DFT results

rev-vdW-DF2 gives the Langmuir–Hinshelwood step ZrCpCl3* + AlH2* → ZrCpCl2* + AlH2Cl* on D0_23-type ZrAl3(110) with Al termination (remark: the barrier may be too low, as DFT didn't follow the whole path) a Zr-Cl distance in the transition state (breaking bond) of 3.15 Å, a Cl-Al distance in the transition state (forming bond) of 2.62 Å, a magnitude of the transition state's imaginary frequency (rigid slab) of 68 cm-1, a net Bader charge on the adsorbate in the transition state of -1.62 e and a zero-point correction to the forward barrier of 0.01 eV.